| compound | system | theory | remark | +1/0 trap level above the GaAs valence band edge [eV] |
|---|---|---|---|---|
| an O vacancy near the interface of Al2O3 on As-terminated GaAs(001) | 2.5 Å into the amorphous Al2O3 from interface 1, the upper As-terminated (001) face of GaAs against Al2O3, at a site bonded to 3 Al | HISS | one site in one model; one charge is only metastable; the same calculation in HSE06 missed its lab check | -0.57 |